Compound  Symmetry  Case  Functional  Remark  Surface energy γ [J/m^2]
monoclinic Na<sub>2</sub>ZnPH  P2<sub>1</sub>/m  (010) facet, 9.9-Å-thick slab  DFT (LDA)  doubtful: it includes the strain energy of another functional's geometry  0.66
trigonal In<sub>4</sub>N<sub>3</sub>As  P3m1  (11-20) facet, 9.2-Å-thick slab  r2SCAN+D3(BJ)-ATM  doubtful: it includes the strain energy of another functional's geometry  0.83
cubic Ti<sub>3</sub>Ga  Pm-3m  (111) facet, 9.2-Å-thick slab  HISS  doubtful: it includes the strain energy of another functional's geometry  2.11
tetragonal Mg<sub>5</sub>In<sub>4</sub>Al  P4/mmm  (110) facet, 9.0-Å-thick slab  PET-OMAD-S (machine-learned potential)  -  0.62
trigonal Co<sub>2</sub>Pd<sub>3</sub>Ni  P3m1  (11-20) facet, 7.9-Å-thick slab  EAM (force field)  -  1.80
tetragonal IrCoGa<sub>2</sub>  P4/mmm  (110) facet, 4.2-Å-thick slab  r2SCAN+rVV10  -  1.78
tetragonal AgAl<sub>8</sub>  I4/mmm  (001) facet, 8.0-Å-thick slab  DFT (r2SCAN)  -  1.09
tetragonal Nb<sub>3</sub>In  P4/mmm  (110) facet, 9.6-Å-thick slab  DFT-PBEsol  -  1.97
orthorhombic Zr<sub>2</sub>Al<sub>3</sub>  Fdd2  (100) facet, 11.9-Å-thick slab  hybrid DFT (HSE06)  doubtful: it includes the strain energy of another functional's geometry  1.89
monoclinic Y<sub>6</sub>CSe<sub>5</sub>  C2/m  (010) facet, 11.9-Å-thick slab  hybrid DFT (HSE06)  doubtful: it includes the strain energy of another functional's geometry  0.83
cubic TaRhCuGa  F-43m  (110) facet, 10.8-Å-thick slab  SevenNet-l3i5+D3(BJ) (machine-learned potential)  -  2.06
CaPtH4  Immm  (110) surface, 12.0 Å film  hybrid DFT (HSE06)  -  0.30